Computed values

Calculations on an interstitial C atom in diamond cubic Si (Fd-3m, No. 227) (charge -1, spin 1/2, about Cs symmetry, nucleus: Si with 1 C at 1.80 Å and 3 Si at 2.33 to 2.44 Å, 3.02 Å from the atom with the most spin) with DD-PBE0 on HSE06 geometries (remark: the isotropic part lacks core polarization) yield a ²⁹Si a_iso of -67.2 MHz and a silicon-29 dipolar hyperfine coupling constant (A∥ − A_iso)/2 of -1.12 MHz.